{"compound": "NaLaZr2O6", "space_group": "#44", "system": "under +5.4% shear between [010] and [001]", "method": "SevenNet-l3i5 (machine-learned potential)", "energy relative to the unstrained cell [meV/atom]": 7.874, "shear stress [GPa]": 3.354}
{"compound": "NaLaTi2O6", "space_group": "#121", "system": "uniaxial strain ∥ [001]: -2.25%", "method": "SevenNet-0 (machine-learned potential)", "energy relative to the unstrained cell [meV/atom]": 4.943, "uniaxial stress, positive in tension [GPa]": -6.117}
{"compound": "Al5InWO12", "space_group": "#1", "system": "under biaxial strain of +1% in the (001) plane", "method": "PET-OMat-S (machine-learned potential)", "energy relative to the unstrained cell [meV/atom]": 1.464, "mean in-plane stress, positive in tension [GPa]": 2.341}
{"compound": "InSbOF5", "space_group": "#12", "system": "under +4.5% shear between [001] and [010]", "method": "PBEsol", "energy relative to the unstrained cell [meV/atom]": 1.125, "shear stress [GPa]": 0.516}
{"compound": "Mg3Zn2O5", "space_group": "C2/m", "system": "+3% uniaxial strain along [001], other dimensions held", "method": "SevenNet-l3i5 (machine-learned potential)", "energy relative to the unstrained cell [meV/atom]": 7.912, "uniaxial stress, positive in tension [GPa]": 8.559}
{"compound": "ZrTi3O8", "space_group": "#21", "system": "uniaxial strain ∥ [001]: +3%", "method": "GFN1-xTB (tight binding)", "energy relative to the unstrained cell [meV/atom]": 4.693, "uniaxial stress, positive in tension [GPa]": 4.614}
{"compound": "Hf3ZrTi2N6", "space_group": "#2", "system": "(001) in-plane biaxial strain of +1.6%, no out-of-plane cell relaxation", "method": "PET-OMat-S (machine-learned potential)", "energy relative to the unstrained cell [meV/atom]": 9.598, "mean in-plane stress, positive in tension [GPa]": 8.337}
{"compound": "LiInTe2", "space_group": "R3m", "system": "+1% biaxial strain in the (0001) plane", "method": "PET-OMat-S+D3(BJ) (machine-learned potential)", "energy relative to the unstrained cell [meV/atom]": 1.134, "mean in-plane stress, positive in tension [GPa]": 0.567}
{"compound": "WMoS3Se", "space_group": "#8", "system": "under biaxial strain of +3% in the (100) plane", "method": "PBE+D3(BJ)", "energy relative to the unstrained cell [meV/atom]": 25.37, "mean in-plane stress, positive in tension [GPa]": 7.404}
{"compound": "HfTi3Si8", "space_group": "#44", "system": "under +3% shear between [001] and [010]", "method": "MACE-MPA-0 (machine-learned potential)", "energy relative to the unstrained cell [meV/atom]": 4.271, "shear stress [GPa]": 3.079}
{"compound": "Co4GeSi3", "space_group": "R3", "system": "+1% uniaxial strain along [11-20]", "method": "MACE-MPA-0+D3(BJ) (machine-learned potential)", "energy relative to the unstrained cell [meV/atom]": 1.146, "uniaxial stress, positive in tension [GPa]": 3.359}
{"compound": "tetragonal CsO2", "space_group": "I4/mmm", "system": "-2.4% biaxial strain in the (001) plane", "method": "PET-OMAD-S (machine-learned potential)", "energy relative to the unstrained cell [meV/atom]": 5.132, "mean in-plane stress, positive in tension [GPa]": -1.684}
{"compound": "Ge2SiN4", "space_group": "#9", "system": "under biaxial strain of -1% in the (001) plane", "method": "PET-OMat-S (machine-learned potential)", "energy relative to the unstrained cell [meV/atom]": 3.021, "mean in-plane stress, positive in tension [GPa]": -4.472}
{"compound": "ZrTaNb2N4", "space_group": "#187", "system": "uniaxial strain ∥ [0001]: -3%", "method": "PET-MAD-S 1.6 (machine-learned potential)", "energy relative to the unstrained cell [meV/atom]": 16.49, "uniaxial stress, positive in tension [GPa]": -16.20}
{"compound": "TaNbC2", "space_group": "#174", "system": "(0001) in-plane biaxial strain of +3%, no out-of-plane cell relaxation", "method": "SevenNet-0 (machine-learned potential)", "energy relative to the unstrained cell [meV/atom]": 41.18, "mean in-plane stress, positive in tension [GPa]": 16.74}
{"compound": "beta-quartz SiO2", "system": "uniaxial strain ∥ [0001]: -1.5%", "method": "BKS (force field)", "energy relative to the unstrained cell [meV/atom]": 0.973, "uniaxial stress, positive in tension [GPa]": -1.473}
{"compound": "LaLuAl2O6", "space_group": "#164", "system": "under biaxial strain of +2.25% in the (11-20) plane", "method": "MACE-MPA-0 (machine-learned potential)", "energy relative to the unstrained cell [meV/atom]": 7.381, "mean in-plane stress, positive in tension [GPa]": 4.286}
{"compound": "NaLiTa2O4", "space_group": "#164", "system": "(0001) in-plane biaxial strain of +1.6%, no out-of-plane cell relaxation", "method": "PET-OMat-S (machine-learned potential)", "energy relative to the unstrained cell [meV/atom]": 8.341, "mean in-plane stress, positive in tension [GPa]": 7.671}
{"compound": "CuPt-ordered GaAlAs2", "system": "uniaxial strain ∥ [1-100]: -1.5%", "method": "PBE", "energy relative to the unstrained cell [meV/atom]": 1.782, "uniaxial stress, positive in tension [GPa]": -1.571}
{"compound": "Ag2V3S6Te", "space_group": "P-62m", "system": "-2.4% uniaxial strain along [1-100]", "method": "PET-OMat-S (machine-learned potential)", "energy relative to the unstrained cell [meV/atom]": 3.930, "uniaxial stress, positive in tension [GPa]": -2.923}
{"compound": "Ni3Sn4", "space_group": "#12", "system": "(100) in-plane biaxial strain of -3%, no out-of-plane cell relaxation", "method": "PET-OMat-S (machine-learned potential)", "energy relative to the unstrained cell [meV/atom]": 25.85, "mean in-plane stress, positive in tension [GPa]": -8.227}
{"compound": "HfVO4", "space_group": "P-421m", "system": "-2% biaxial strain in the (001) plane", "method": "MACE-MPA-0 (machine-learned potential)", "energy relative to the unstrained cell [meV/atom]": 9.417, "mean in-plane stress, positive in tension [GPa]": -6.606}
{"compound": "Ba3ZrRu2O9", "space_group": "P63/mmc", "system": "-1.2% biaxial strain in the (0001) plane", "method": "PET-OMAD-S (machine-learned potential)", "energy relative to the unstrained cell [meV/atom]": 3.095, "mean in-plane stress, positive in tension [GPa]": -3.075}
{"compound": "SnSiGe2", "space_group": "P-4m2", "system": "+1.5% biaxial strain in the (100) plane", "method": "GFN1-xTB (tight binding)", "energy relative to the unstrained cell [meV/atom]": 4.241, "mean in-plane stress, positive in tension [GPa]": 1.744}